Relaxed structures from a DFT study of I on As's site in Ga7AlAs8 (F-43m)

They can include metastable forms and reference structures, such as a clean host or a free molecule. Learned potentials proposed many of the starting structures, and made any amorphous part.

A periodic cell (Al4As31Ga28I, charge +2), relaxed in r2SCAN with forces of up to 0.12 eV/Å left:
64
Lattice="0 11.3396 0 -11.3396 0 0 0 0 11.3396" pbc="T T T"
As -7.112 1.391 1.384
As -1.408 1.422 1.411
As -9.947 4.228 1.385
As -4.2 4.303 1.369
As -7.035 7.136 1.371
As -1.405 7.105 1.402
As -9.916 9.931 1.411
As -4.235 9.935 1.403
Ga -5.417 2.619 2.59
Ga -8.711 5.913 2.603
Ga -0.015 2.842 2.838
Ga -2.792 5.687 2.828
Ga -5.65 8.545 2.828
Ga -0.009 8.531 2.821
Ga -8.497 11.323 2.841
Ga -2.807 11.328 2.823
As -9.963 1.376 4.232
As -1.418 4.254 4.248
As -4.224 7.113 4.216
As -7.085 9.919 4.248
As -1.416 9.92 4.247
As -4.217 1.381 4.282
I -7.103 4.242 4.257
As -9.959 7.122 4.282
Ga -2.808 2.839 5.668
Ga -0.024 5.665 5.665
Ga -8.501 8.53 5.669
Ga -2.822 8.518 5.67
Ga -5.675 11.314 5.664
Al -0.025 11.314 5.686
Al -5.483 5.857 5.845
Ga -8.728 2.612 5.898
As -7.057 1.382 7.127
As -1.415 1.418 7.088
As -4.224 4.23 7.108
As -9.959 4.281 7.128
As -7.109 7.115 7.109
As -1.412 7.096 7.084
As -9.921 9.924 7.088
As -4.243 9.928 7.085
Ga -2.831 0.006 8.504
Ga -5.66 2.84 8.526
Ga -0.019 2.821 8.526
Ga -8.501 5.677 8.525
Ga -2.816 5.68 8.508
Ga -11.333 8.508 8.504
Ga -5.659 8.523 8.508
Ga -8.517 11.32 8.525
As -9.924 1.414 9.927
As -4.252 1.412 9.925
As -7.084 4.256 9.914
As -1.414 4.26 9.915
As -9.927 7.087 9.924
As -4.24 7.099 9.911
As -7.082 9.922 9.916
As -1.411 9.927 9.912
Ga -8.498 2.842 11.309
Ga -2.809 2.826 11.31
Ga -5.663 5.675 11.296
Al -0.014 5.676 11.324
Ga -8.514 8.526 11.313
Ga -2.826 8.514 11.329
Al -5.664 11.323 11.322
Ga -0.001 11.338 11.336

A periodic cell (Al4As31Ga28I), relaxed in r2SCAN with forces of up to 0.11 eV/Å left:
64
Lattice="0 11.3396 0 -11.3396 0 0 0 0 11.3396" pbc="T T T"
As -7.083 1.399 1.368
As -1.413 1.43 1.381
As -9.939 4.257 1.369
As -4.226 4.295 1.392
As -7.039 7.115 1.389
As -1.404 7.116 1.418
As -9.909 9.925 1.381
As -4.223 9.934 1.419
Ga -8.679 5.875 2.643
Ga -5.474 2.661 2.653
Ga -0.009 2.83 2.797
Ga -2.801 5.686 2.834
Ga -5.652 8.539 2.835
Ga -0.014 8.564 2.826
Ga -8.51 11.332 2.795
Ga -2.776 11.327 2.826
As -9.959 1.38 4.13
As -1.403 4.253 4.238
As -4.239 7.099 4.229
As -7.086 9.937 4.237
As -4.209 1.382 4.261
As -9.955 7.129 4.259
As -1.403 9.937 4.288
I -7.176 4.159 4.365
Al -11.295 0.043 5.676
Ga -2.819 2.845 5.666
Ga -0.012 5.674 5.679
Ga -8.493 8.52 5.665
Ga -2.832 8.506 5.671
Ga -5.665 11.327 5.68
Al -5.54 5.799 5.797
Ga -9.334 2.004 6.458
As -7.026 1.38 7.115
As -1.414 1.443 7.083
As -9.957 4.313 7.113
As -4.222 4.253 7.104
As -7.085 7.117 7.103
As -1.414 7.105 7.071
As -9.895 9.923 7.083
As -4.233 9.925 7.071
Ga -2.829 0.021 8.484
Ga -5.654 2.818 8.502
Ga -0.027 2.89 8.526
Ga -8.52 5.685 8.501
Ga -2.811 5.691 8.51
Ga -11.317 8.509 8.484
Ga -5.646 8.528 8.51
Ga -8.449 11.31 8.528
As -9.911 1.428 9.898
As -4.244 1.422 9.919
As -7.079 4.26 9.894
As -9.916 7.094 9.919
As -4.237 7.1 9.913
As -1.407 9.931 9.896
As -1.446 4.278 9.956
As -7.06 9.893 9.956
Ga -11.326 0.013 11.311
Ga -8.496 2.842 11.302
Ga -2.844 2.822 11.332
Ga -5.665 5.671 11.296
Al -0.018 5.702 11.322
Ga -8.516 8.495 11.331
Ga -2.818 8.521 11.328
Al -5.635 11.322 11.323

A periodic cell (Al4As31Ga28I, charge +2), relaxed in r2SCAN:
64
Lattice="0 11.3396 0 -11.3396 0 0 0 0 11.3396" pbc="T T T"
Ga -8.49 2.851 0.009
Ga -5.696 5.645 0.019
Al -0.012 5.642 0.005
Al -5.699 11.328 0.005
Ga -11.115 0.225 0.213
Ga -3.055 8.285 0.214
As -7.086 1.423 1.417
As -4.256 4.247 1.422
As -9.918 4.254 1.418
As -7.094 7.084 1.423
As -1.449 1.45 1.452
As -1.396 7.052 1.456
As -9.89 9.893 1.452
As -4.289 9.944 1.456
Ga -8.487 0.015 2.849
Ga -5.676 2.836 2.837
Ga -11.327 2.853 2.849
Ga -8.506 5.665 2.838
Ga -2.855 5.652 2.858
Ga -5.689 8.486 2.858
Ga -0.007 8.507 2.859
Ga -2.834 11.333 2.859
As -7.087 4.254 4.247
As -9.922 1.419 4.253
As -4.258 1.418 4.251
As -1.419 4.251 4.251
As -9.924 7.083 4.252
As -4.267 7.074 4.264
As -7.09 9.922 4.251
As -1.419 9.922 4.252
Ga -2.837 8.504 5.638
Al -0.004 11.337 5.641
Ga -5.687 0.007 5.651
Ga -8.502 2.839 5.656
Ga -2.848 2.852 5.65
Ga -11.335 5.655 5.652
Al -5.682 5.66 5.676
Ga -8.49 8.493 5.651
As -1.375 1.459 7.048
As -9.882 9.965 7.049
As -7.082 1.43 7.076
As -9.911 4.259 7.076
As -4.251 4.254 7.084
As -7.087 7.089 7.084
As -1.448 7.055 7.056
As -4.287 9.893 7.055
Ga -3.049 0.231 8.278
Ga -11.114 8.297 8.283
Ga -8.467 0.004 8.5
Ga -11.337 2.875 8.5
Ga -5.682 2.855 8.496
Ga -2.834 5.645 8.51
Ga -8.487 5.66 8.496
Ga -5.697 8.507 8.51
As -9.888 1.453 9.879
As -7.09 4.251 9.92
As -1.418 4.252 9.921
As -4.298 7.043 9.899
As -7.09 9.922 9.921
I -1.437 9.904 9.934
As -4.296 1.441 9.956
As -9.9 7.046 9.956
Ga -2.837 2.858 11.331
Ga -8.483 8.504 11.332

A periodic cell (Al4As31Ga28I), relaxed in r2SCAN with forces of up to 0.12 eV/Å left:
64
Lattice="0 11.3396 0 -11.3396 0 0 0 0 11.3396" pbc="T T T"
Ga -2.851 8.495 0.006
Ga -5.751 5.651 0.065
Ga -8.492 8.388 0.097
As -10.049 4.181 1.29
As -4.159 4.27 1.346
As -1.503 1.333 1.354
As -7.092 1.398 1.36
As -1.397 7.104 1.405
As -4.293 9.85 1.448
As -9.896 9.931 1.408
As -7.234 6.868 1.629
Ga -5.298 2.521 2.541
Ga -0.096 2.741 2.718
Ga -8.485 0.008 2.84
Ga -2.776 5.672 2.841
Ga -0.019 8.574 2.82
Ga -2.824 11.231 2.844
Ga -5.745 8.425 2.851
Ga -8.948 5.488 3.012
As -9.942 1.454 4.179
As -1.375 4.251 4.242
As -4.185 7.128 4.247
As -4.174 1.288 4.29
As -10.055 7.207 4.311
As -7.07 9.937 4.264
As -1.368 9.951 4.279
I -6.502 3.904 4.574
Ga -9.226 3.723 4.802
Al -11.283 0.047 5.685
Ga -2.805 2.849 5.654
Ga -8.521 8.561 5.657
Ga -2.826 8.58 5.684
Ga -5.749 0.032 5.785
Ga -0.109 5.781 5.754
Al -5.374 5.868 5.923
As -7.239 1.492 7.007
As -1.409 1.42 7.079
As -9.944 4.341 7.052
As -7.097 7.117 7.08
As -4.267 9.935 7.112
As -9.891 9.954 7.118
As -4.18 4.207 7.202
As -1.514 7.146 7.165
Ga -11.275 2.812 8.447
Ga -5.738 2.71 8.462
Ga -8.486 5.672 8.499
Ga -11.321 8.522 8.504
Ga -5.661 8.497 8.546
Ga -8.375 11.323 8.506
Ga -2.819 11.334 8.511
Ga -2.829 5.643 8.599
As -9.885 1.378 9.887
As -4.274 1.378 9.914
As -7.066 4.235 9.893
As -1.358 4.217 9.887
As -9.912 7.082 9.918
As -1.413 9.905 9.931
As -4.289 7.051 9.985
As -7.098 9.827 9.996
Ga -2.811 2.805 11.246
Ga -8.514 2.846 11.274
Al -0.029 5.678 11.284
Ga -11.321 11.332 11.311
Al -5.664 11.268 11.332

A periodic cell (Al4As31Ga28I), relaxed in r2SCAN:
64
Lattice="0 11.3396 0 -11.3396 0 0 0 0 11.3396" pbc="T T T"
Ga -2.758 2.824 0.006
Ga -2.792 8.508 0.037
Ga -11.333 11.32 0.04
Al -5.629 11.274 0.008
Al -11.295 5.68 0.067
Ga -8.501 8.481 0.064
As -7.151 1.282 1.302
As -4.115 4.338 1.329
As -9.911 4.161 1.381
As -7.011 7.087 1.424
As -1.393 1.407 1.462
As -1.37 7.114 1.466
As -9.936 9.897 1.465
As -4.227 9.901 1.462
Ga -7.679 4.829 2.076
Ga -5.876 3.04 2.361
Ga -2.91 0.082 2.875
Ga -11.324 2.839 2.881
Ga -2.765 5.677 2.867
Ga -5.652 8.499 2.894
Ga -8.483 11.286 2.854
Ga -11.291 8.476 2.956
As -4.426 1.605 4.122
As -9.766 6.966 4.095
As -1.441 9.981 4.248
As -9.916 1.381 4.285
As -1.37 4.278 4.296
As -4.199 7.098 4.302
As -7.089 9.9 4.298
I -7.135 4.373 4.865
Ga -5.651 0.065 5.602
Ga -2.885 2.851 5.601
Ga -11.251 5.791 5.606
Ga -8.587 8.441 5.613
Ga -2.786 8.56 5.697
Al -0.029 11.323 5.705
Al -5.415 5.937 6.048
Ga -8.781 2.572 6.06
As -1.462 1.445 7.057
As -1.372 7.104 7.093
As -9.916 9.9 7.083
As -4.252 9.984 7.066
As -7.055 1.336 7.2
As -4.157 4.241 7.202
As -10.008 4.306 7.184
As -7.112 7.194 7.184
Ga -2.824 0.014 8.51
Ga -0.072 2.839 8.518
Ga -2.722 5.681 8.548
Ga -11.321 8.511 8.53
Ga -5.657 8.594 8.524
Ga -8.504 11.241 8.546
Ga -5.655 2.844 8.58
Ga -8.469 5.668 8.569
As -9.989 1.344 9.847
As -4.164 7.162 9.856
As -1.409 9.932 9.941
As -4.223 1.405 9.97
As -7.066 4.255 9.993
As -1.361 4.275 9.986
As -9.911 7.089 9.965
As -7.082 9.894 9.988
Ga -8.585 2.711 11.243
Ga -5.542 5.784 11.273

A periodic cell (Al8As63Ga56I, charge +2), relaxed in r2SCAN:
128
Lattice="-11.3396 0 11.3396 0 11.3396 11.3396 -11.3396 11.3396 0" pbc="T T T"
Ga 0.001 -0.001 0
Ga -2.838 2.839 0.004
Ga -8.5 8.499 0.004
As -1.417 1.416 1.415
As -4.254 4.25 1.42
As -7.088 7.084 1.42
As -9.923 9.921 1.416
Ga -2.84 0.005 2.838
Ga -5.677 2.841 2.838
Ga -0.039 2.849 2.846
Ga -8.5 5.664 2.838
Ga -11.335 8.5 2.839
Ga -8.49 11.298 2.848
As -4.257 1.421 4.249
As -12.759 9.922 4.24
As -9.959 12.72 4.226
As -7.086 4.255 4.255
As -1.45 4.254 4.252
As -9.919 7.083 4.25
As -4.256 7.084 4.256
As -7.084 9.89 4.254
Ga -5.662 0.013 5.676
Ga -8.501 2.839 5.663
Ga -2.851 2.827 5.68
Ga -11.326 5.677 5.677
Al -5.672 5.668 5.665
Ga -0.04 5.659 5.657
Ga -14.153 8.527 5.683
Ga -8.513 8.49 5.681
Ga -2.839 8.498 5.665
Al -11.367 11.313 5.681
Ga -5.678 11.298 5.66
Ga -8.749 13.928 5.928
As -7.09 1.421 7.082
As -9.919 4.25 7.084
As -4.256 4.258 7.083
As -12.752 7.089 7.088
As -7.082 7.083 7.083
As -1.418 7.091 7.09
As -15.592 9.928 7.089
As -9.924 9.921 7.086
As -4.246 9.92 7.092
As -7.053 12.714 7.134
As -12.761 12.755 7.085
As -9.963 15.626 7.134
Ga -8.5 0.005 8.499
Ga -11.335 2.839 8.501
Ga -14.154 5.683 8.526
Ga -8.514 5.682 8.489
Ga -2.84 5.666 8.498
Ga -16.998 8.526 8.526
Ga -11.342 8.51 8.507
Ga -5.674 8.499 8.499
Ga -14.172 11.34 8.507
Ga -8.521 11.309 8.536
Ga -16.998 14.167 8.488
Ga -11.371 14.159 8.534
Ga -5.668 14.188 8.546
Ga -8.489 17.008 8.546
As -9.925 1.415 9.921
As -12.759 4.242 9.92
As -7.086 4.255 9.889
As -15.591 7.09 9.928
As -9.926 7.089 9.918
As -4.249 7.091 9.921
As -18.44 9.921 9.919
As -12.758 9.924 9.922
As -7.07 9.926 9.924
As -1.416 9.921 9.923
As -15.594 12.755 9.919
As -9.922 12.759 9.932
As -4.247 12.754 9.928
As -12.754 15.61 9.924
As -9.925 18.43 9.927
As -7.085 15.591 9.951
Ga -8.493 2.848 11.298
Al -11.368 5.684 11.31
Ga -5.68 5.659 11.3
Ga -14.173 8.51 11.338
Ga -8.522 8.537 11.308
Al -16.999 11.313 11.31
Ga -11.343 11.338 11.337
Al -5.668 11.346 11.346
Ga -14.143 14.159 11.307
Al -11.332 17.011 11.346
Ga -14.173 19.845 11.343
Ga -17 5.678 11.353
Ga -8.509 14.169 11.359
As -9.96 4.228 12.717
As -7.056 7.135 12.713
As -18.453 12.72 12.718
As -15.545 15.622 12.715
As -12.76 7.088 12.752
As -15.593 9.922 12.754
As -9.922 9.931 12.758
As -4.248 9.928 12.754
As -12.749 12.759 12.758
As -7.08 12.757 12.757
As -9.921 15.599 12.758
As -12.751 18.43 12.754
Ga -8.747 5.925 13.932
Ga -16.754 13.929 13.932
Ga -14.189 5.682 14.164
Ga -16.997 8.49 14.165
Ga -11.372 8.536 14.158
Ga -5.67 8.544 14.187
Ga -14.143 11.307 14.158
Ga -8.51 11.359 14.168
Ga -11.321 14.169 14.168
Ga -14.135 17.008 14.189
As -9.965 7.135 15.624
As -12.754 9.925 15.609
As -7.087 9.95 15.591
As -15.544 12.715 15.625
As -9.922 12.758 15.598
I -18.423 15.597 15.597
As -12.729 15.591 15.593
As -15.562 18.457 15.571
Ga -8.491 8.546 17.008
Al -11.332 11.346 17.01
Ga -14.133 14.188 17.01
Al -16.828 17.192 17.192
As -9.926 9.928 18.431
As -12.75 12.753 18.431
As -15.562 15.571 18.456
As -18.449 18.457 18.456
Ga -14.171 11.342 19.847
Ga -22.675 19.845 19.845

A periodic cell (Al8As63Ga56I), relaxed in r2SCAN:
128
Lattice="-11.3396 0 11.3396 0 11.3396 11.3396 -11.3396 11.3396 0" pbc="T T T"
As -1.444 1.409 1.396
As -4.254 4.248 1.413
As -7.087 7.08 1.41
As -9.928 9.894 1.399
Ga -0.032 2.816 2.803
Ga -2.838 5.661 2.835
Ga -5.671 8.493 2.833
Ga -8.519 11.305 2.802
Ga -11.353 8.531 2.867
Ga -14.151 11.328 2.863
As -9.907 12.771 4.102
As -4.253 1.421 4.247
As -1.421 4.24 4.244
As -7.086 4.252 4.25
As -9.918 7.087 4.245
As -4.255 7.078 4.248
As -7.091 9.911 4.238
As -12.709 9.977 4.308
Ga -8.502 2.838 5.666
Ga -11.332 5.681 5.671
Al -5.67 5.668 5.668
Ga -14.137 8.542 5.664
Ga -8.509 8.497 5.674
Ga -2.849 8.49 5.676
Ga -16.998 11.346 5.671
Ga -5.692 11.309 5.688
Al -11.227 11.449 5.704
Ga -14.185 14.17 5.679
Ga -11.372 16.99 5.692
Ga -9.366 13.316 6.466
As -7.088 1.415 7.087
As -9.926 4.251 7.088
As -4.254 4.262 7.084
As -12.759 7.088 7.088
As -7.078 7.086 7.078
As -1.434 7.089 7.091
As -15.588 9.922 7.089
As -9.904 9.908 7.089
As -4.255 9.907 7.087
As -7.04 12.749 7.09
As -12.768 12.778 7.088
As -9.934 15.639 7.09
Ga -14.165 5.674 8.511
Ga -8.509 5.687 8.491
Ga -17.001 8.511 8.508
Ga -11.326 8.508 8.487
Ga -5.681 8.504 8.514
Ga -8.468 11.325 8.497
Ga -2.851 11.336 8.505
Ga -14.17 11.356 8.487
Ga -16.997 14.172 8.494
Ga -11.359 14.219 8.507
Ga -5.68 14.15 8.517
Ga -14.183 17.007 8.517
Ga -8.531 16.999 8.519
Ga -11.346 19.832 8.51
As -9.926 1.412 9.927
As -12.766 4.243 9.925
As -7.091 4.253 9.9
As -15.595 7.081 9.925
As -9.927 7.09 9.92
As -4.255 7.094 9.927
As -18.435 9.908 9.92
As -12.755 9.923 9.909
As -1.424 9.921 9.918
As -4.26 12.748 9.93
As -15.589 12.755 9.919
As -9.92 12.762 9.897
As -7.092 15.586 9.918
As -9.932 18.42 9.931
As -7.072 9.911 9.953
As -12.773 15.614 9.952
Ga -8.494 2.843 11.32
Al -11.356 5.683 11.313
Ga -5.681 5.663 11.313
Ga -14.168 8.507 11.329
Ga -8.512 8.518 11.325
Al -16.993 11.317 11.307
Ga -11.329 11.352 11.313
Ga -14.162 14.173 11.325
Ga -8.519 14.162 11.331
Ga -2.853 14.161 11.334
Ga -5.676 16.997 11.337
Ga -8.517 19.824 11.335
Ga -11.347 22.67 11.346
Al -5.665 11.334 11.355
Al -11.349 17.018 11.358
Ga -14.177 19.847 11.352
As -9.957 4.242 12.718
As -7.063 7.114 12.738
As -9.931 9.928 12.749
As -18.431 12.714 12.715
As -12.753 12.751 12.75
As -15.566 15.618 12.738
As -12.762 7.081 12.752
As -15.595 9.913 12.751
As -4.24 9.932 12.773
As -7.089 12.76 12.751
As -9.921 15.592 12.752
As -12.751 18.445 12.774
Ga -8.694 5.859 13.996
Ga -16.814 13.979 13.99
Ga -11.36 8.52 14.159
Ga -5.664 8.532 14.186
Ga -14.151 11.311 14.158
Ga -8.51 11.349 14.162
Ga -11.332 14.171 14.164
Ga -5.673 14.171 14.171
Ga -14.149 17.018 14.189
Ga -8.506 17.005 14.17
As -9.969 7.112 15.622
As -12.76 9.912 15.605
As -7.092 9.937 15.593
As -15.564 12.704 15.616
As -9.924 12.757 15.593
As -12.745 15.588 15.595
As -15.566 18.457 15.587
I -18.506 15.521 15.684
Ga -8.497 8.52 17.009
Al -11.338 11.338 17.007
Ga -14.161 14.18 17.008
Al -16.88 17.14 17.133
As -9.93 9.918 18.43
As -12.76 12.748 18.426
As -15.581 15.575 18.449
As -18.446 18.436 18.451
Ga -11.344 14.172 19.845
Ga -19.844 22.674 19.844

A periodic cell (Al4As31Ga28I), relaxed in r2SCAN with forces of up to 0.18 eV/Å left:
64
Lattice="0 11.3396 0 -11.3396 0 0 0 0 11.3396" pbc="T T T"
Al -5.655 0.002 -0.001
Ga -2.844 2.837 -0.001
Ga -2.83 8.515 0.004
As -7.103 1.416 1.395
As -1.419 1.438 1.389
As -9.942 4.26 1.388
As -4.231 4.294 1.401
As -7.054 7.135 1.385
As -1.409 7.112 1.43
As -9.919 9.916 1.389
As -4.233 9.949 1.424
Ga -5.462 2.648 2.639
Ga -8.718 5.926 2.609
Ga -2.793 0.011 2.84
Ga -0.014 2.837 2.814
Ga -2.817 5.687 2.846
Ga -5.658 8.542 2.84
Ga -8.517 11.326 2.804
Ga -0.029 8.57 2.853
As -9.933 1.411 4.135
As -1.414 4.259 4.248
As -4.23 7.125 4.242
As -7.087 9.938 4.245
As -4.231 1.402 4.278
I -7.156 4.223 4.322
As -9.96 7.134 4.268
As -1.4 9.978 4.299
Al -11.282 0.072 5.681
Ga -2.817 2.853 5.676
Ga -0.016 5.673 5.685
Ga -8.494 8.542 5.672
Ga -2.816 8.53 5.67
Ga -5.66 11.32 5.691
Al -5.542 5.825 5.787
Ga -9.278 2.047 6.418
As -7.01 1.412 7.097
As -1.413 1.446 7.102
As -9.953 4.309 7.113
As -4.247 4.263 7.091
As -7.087 7.122 7.108
As -1.418 7.112 7.078
As -9.904 9.939 7.097
As -4.228 9.921 7.087
Ga -8.455 0.013 8.511
Ga -2.831 0.022 8.5
Ga -5.653 2.829 8.512
Ga -0.031 2.902 8.542
Ga -8.523 5.689 8.501
Ga -2.831 5.689 8.503
Ga -11.323 8.513 8.493
Ga -5.668 8.537 8.525
As -9.925 1.43 9.905
As -4.244 1.428 9.932
As -7.087 4.263 9.903
As -9.925 7.097 9.923
As -4.252 7.099 9.923
As -7.073 9.931 9.95
As -1.414 9.929 9.918
As -1.456 4.289 9.956
Ga -11.331 0.013 11.331
Ga -8.502 2.853 11.306
Ga -5.678 5.668 11.315
Al -0.023 5.696 11.331
Ga -8.514 8.514 11.313

A periodic cell (Al4As31Ga28I), relaxed in r2SCAN with forces of up to 0.13 eV/Å left:
64
Lattice="0 11.3396 0 -11.3396 0 0 0 0 11.3396" pbc="T T T"
Al -11.285 5.667 0.046
Ga -8.492 8.454 0.008
Ga -2.849 8.483 0.004
As -4.204 4.281 1.345
As -7.089 1.362 1.374
As -1.435 1.404 1.393
As -9.904 4.128 1.363
As -7.033 7.049 1.431
As -1.412 7.1 1.411
As -9.924 9.915 1.415
As -4.257 9.922 1.398
Ga -9.39 6.48 1.966
Ga -5.456 2.65 2.606
Ga -0.009 2.825 2.789
Ga -2.817 5.686 2.815
Ga -5.668 8.51 2.811
Ga -8.508 11.316 2.831
Ga -2.841 11.332 2.806
Ga -0.018 8.525 2.875
As -9.964 1.377 4.228
As -1.411 4.248 4.225
I -7.126 4.301 4.194
As -4.229 7.113 4.231
As -4.235 1.396 4.262
As -9.933 7.116 4.29
As -7.095 9.903 4.252
As -1.452 9.957 4.255
Ga -0.015 5.69 5.64
Ga -2.816 2.843 5.655
Ga -8.526 8.506 5.684
Ga -2.831 8.517 5.674
Ga -5.679 11.316 5.651
Al -0.03 11.327 5.685
Ga -8.697 2.642 5.843
Al -5.533 5.807 5.791
As -7.072 1.38 7.107
As -1.424 1.425 7.085
As -4.238 4.236 7.087
As -9.958 4.27 7.097
As -7.093 7.108 7.102
As -1.428 7.088 7.075
As -9.929 9.925 7.081
As -4.257 9.926 7.083
Ga -5.668 2.837 8.506
Ga -0.027 2.836 8.518
Ga -8.504 5.663 8.5
Ga -2.827 5.673 8.499
Ga -5.67 8.521 8.511
Ga 0.001 8.494 8.493
Ga -8.525 11.311 8.504
Ga -2.833 11.338 8.501
As -9.939 1.384 9.888
As -4.259 1.41 9.912
As -7.099 4.227 9.914
As -1.4 4.294 9.918
As -9.927 7.069 9.89
As -4.256 7.087 9.898
As -7.108 9.912 9.915
As -1.429 9.905 9.918
Ga -8.515 2.765 11.295
Ga -2.805 2.827 11.285
Ga -5.679 5.675 11.299
Al -5.663 11.305 11.305
Ga -0.003 11.322 11.336

A periodic cell (Al8As63Ga56I), relaxed in r2SCAN with forces of up to 0.11 eV/Å left:
128
Lattice="-11.3396 0 11.3396 0 11.3396 11.3396 -11.3396 11.3396 0" pbc="T T T"
As -1.435 1.397 1.406
As -4.252 4.247 1.413
As -7.082 7.086 1.41
As -9.925 9.921 1.404
Ga -0.028 2.814 2.809
Ga -8.494 11.313 2.831
As -4.25 1.414 4.241
As -1.42 4.248 4.242
As -7.081 4.258 4.249
As -9.918 7.087 4.246
As -12.758 9.925 4.24
As -7.082 9.909 4.244
As -9.953 12.717 4.229
As -4.25 7.088 4.25
Ga -2.835 2.835 5.66
Ga -11.329 5.672 5.67
Al -5.666 5.681 5.661
Ga -14.153 8.509 5.671
Ga -8.503 8.498 5.673
Al -11.351 11.318 5.677
Ga -5.673 11.314 5.66
Ga -8.692 13.997 5.849
As -7.084 1.412 7.074
As -9.917 4.248 7.078
As -4.257 4.252 7.069
As -12.751 7.081 7.086
As -7.075 7.089 7.078
As -1.43 7.089 7.09
As -15.586 9.923 7.075
As -9.921 9.921 7.08
As -4.248 9.925 7.085
As -7.056 12.746 7.102
As -12.753 12.754 7.079
As -9.963 15.616 7.117
Ga -5.666 2.835 8.488
Ga -11.347 2.862 8.518
Ga -14.143 5.661 8.527
Ga -8.503 5.679 8.483
Ga -2.847 5.677 8.481
Ga -16.992 8.511 8.509
Ga -11.319 8.489 8.505
Ga -5.672 8.518 8.498
Ga -14.159 11.328 8.501
Ga -8.504 11.328 8.505
Ga -11.356 14.16 8.525
Ga -8.492 17.009 8.519
As -9.921 1.401 9.891
As -7.084 4.249 9.906
As -15.581 7.084 9.916
As -9.894 7.085 9.901
As -4.238 7.089 9.898
As -18.425 9.923 9.906
As -12.743 9.912 9.923
As -1.415 9.925 9.91
As -7.064 9.959 9.897
As -9.918 12.75 9.921
As -15.581 12.755 9.904
As -4.233 12.771 9.925
As -12.756 15.608 9.911
As -7.082 15.592 9.927
As -9.921 18.434 9.913
As -12.714 4.299 9.956
Ga -8.517 2.818 11.3
Ga -14.149 2.861 11.324
Ga -16.996 5.673 11.338
Ga -5.666 5.692 11.3
Ga -19.834 8.505 11.33
Ga -14.161 8.491 11.35
Ga -8.463 8.504 11.317
Ga -2.84 8.511 11.329
Al -16.986 11.32 11.307
Al -5.663 11.358 11.326
Ga -14.142 14.158 11.31
Ga -8.504 14.17 11.341
Al -11.334 17.016 11.331
Al -11.251 5.697 11.415
Ga -11.319 11.321 11.351
As -7.024 7.096 12.716
As -15.59 9.924 12.744
As -4.254 9.932 12.739
As -18.436 12.717 12.709
As -15.551 15.613 12.706
As -9.924 15.595 12.745
As -12.755 18.431 12.743
As -9.917 4.127 12.754
As -12.763 7.088 12.776
As -9.917 9.893 12.757
As -12.75 12.748 12.751
As -7.087 12.755 12.752
Ga -9.356 6.491 13.309
Ga -16.82 13.996 13.974
Ga -5.676 8.518 14.136
Ga -14.183 5.679 14.163
Ga -16.994 8.499 14.163
Ga -11.366 8.52 14.22
Ga -14.169 11.331 14.165
Ga -8.517 11.333 14.152
Ga -2.848 11.334 14.155
Ga -11.329 14.168 14.163
Ga -5.673 14.175 14.167
Ga -14.148 17.009 14.175
Ga -8.501 17.005 14.168
Ga -11.339 19.844 14.171
I -18.517 15.705 15.494
As -9.954 7.097 15.637
As -7.088 9.92 15.576
As -12.781 9.962 15.613
As -15.571 12.746 15.614
As -9.914 12.757 15.582
As -12.742 15.59 15.586
As -15.572 18.45 15.566
Ga -11.368 5.693 16.998
Ga -14.178 8.516 17.003
Ga -8.53 8.518 16.986
Ga -5.67 11.338 16.994
Al -11.342 11.361 17.007
Ga -14.145 14.187 17.012
Ga -8.501 14.174 16.998
Al -16.888 17.138 17.12
As -9.927 9.933 18.412
As -12.747 12.769 18.435
As -15.574 15.588 18.436
As -18.442 18.452 18.433
Ga -11.336 8.511 19.827
Ga -8.511 11.335 19.82
Ga -14.174 11.352 19.838
Ga -16.996 14.186 19.866
Ga -11.339 11.347 22.665

A periodic cell (Al4As31Ga28I, charge +2), relaxed in HSE06:
64
Lattice="0 11.3396 0 -11.3396 0 0 0 0 11.3396" pbc="T T T"
As -7.106 1.387 1.381
As -1.408 1.422 1.41
As -9.951 4.233 1.382
As -4.204 4.298 1.37
As -7.043 7.135 1.371
As -1.406 7.099 1.404
As -9.916 9.929 1.411
As -4.239 9.932 1.403
Ga -5.414 2.611 2.588
Ga -8.722 5.918 2.595
Ga -0.016 2.841 2.838
Ga -2.799 5.686 2.831
Ga -5.652 8.54 2.829
Ga -0.016 8.534 2.82
Ga -8.497 11.321 2.84
Ga -2.804 11.323 2.82
As -9.961 1.378 4.235
As -1.417 4.256 4.246
As -4.226 7.113 4.224
As -7.082 9.92 4.246
As -4.211 1.382 4.276
I -7.091 4.246 4.273
As -9.957 7.127 4.276
As -1.416 9.924 4.252
Ga -2.806 2.841 5.668
Ga -0.023 5.667 5.662
Ga -8.499 8.533 5.668
Ga -2.819 8.52 5.672
Ga -5.673 11.316 5.662
Al -0.024 11.315 5.687
Al -5.485 5.855 5.847
Ga -8.732 2.608 5.905
As -7.058 1.38 7.126
As -1.417 1.416 7.088
As -4.224 4.233 7.108
As -9.959 4.282 7.126
As -7.106 7.116 7.108
As -1.41 7.095 7.083
As -9.923 9.923 7.089
As -4.245 9.928 7.082
Ga -2.832 0.002 8.505
Ga -5.662 2.84 8.525
Ga -0.021 2.822 8.525
Ga -8.498 5.677 8.526
Ga -2.814 5.682 8.51
Ga -11.336 8.508 8.507
Ga -5.657 8.524 8.51
Ga -8.518 11.319 8.527
As -9.923 1.417 9.926
As -4.251 1.413 9.923
As -7.081 4.257 9.916
As -1.415 4.258 9.914
As -9.926 7.087 9.923
As -4.239 7.099 9.912
As -7.08 9.924 9.914
As -1.411 9.929 9.916
Ga -8.496 2.843 11.31
Ga -2.809 2.825 11.309
Ga -5.663 5.677 11.299
Al -0.019 5.677 11.318
Ga -8.513 8.53 11.309
Ga -2.824 8.514 11.329
Al -5.662 11.32 11.317
Ga 0.001 11.338 11.336
